| formula | system | functional | remark | energy of the crystal that it was cut from relative to the bulk monoclinic (P21/c) phase [meV per cation] |
|---|---|---|---|---|
| a free-standing (101) film of 5 cation layers cut from tetragonal (P42/nmc) HfO2 | indexed on a 3.6 × 3.6 × 5.2 Å cell, with 2 × (O replaced by 2 F) on each face per 45 Å² cell | r2SCAN on r2SCAN+rVV10 geometries | not checked against measurements | 147.5 |
| a free-standing (001) film of 4 cation layers cut from non-polar orthorhombic (Pbcn) ZrO2 | indexed on a 5.0 × 5.6 × 5.2 Å cell, bare | LDA on r2SCAN+rVV10 geometries | not checked against measurements | 198.1 |